According to DFT-HSE06, cesium barium tin telluride (Cs₂BaSn₂Te₄) [C2/m] has a unit-cell edge length a of 19.71 Å, a unit-cell parameter b of 4.571 Å, a lattice constant c of 9.782 Å, a mass per unit volume of 4.903 g/cm^3, a mean nearest-neighbour distance of 3.184 Å and a lattice angle β of the conventional cell of 117.8 degrees.